Simulation summary

[DFT (r2SCAN)] Ta5Ni4As4 in I4/m: atomic volume = 14.3 Å^3/atom